First-principles data

LDA run on Ba1 Si1 Sr1 (100) [Pnma], t_film = 4.2 Å finished: theoretical band gap Eg = 0.33 eV
LDA run on Zr2NiSi2 [C2/m], In substituting for Si (4-fold site), 1 in 12 (remark: doubtful: the average over energy may be far from the value at the Fermi level itself, and can even change the other way) finished: density of states within about 0.4 eV of the Fermi energy = 0.563 states/eV per atom
SevenNet-l3i5 (machine-learned potential) run on SrCuNiP2 [I-4m2] finished: mean atomic volume = 16.2 Å³/atom
r²SCAN+SOC run on Ag4 Al3 [R3], neutral Al vacancy defect, supercell of 28 atoms, under silver-rich conditions (remark: doubtful: it includes the strain energy of another functional's geometry) finished: formation energy = 0.26 eV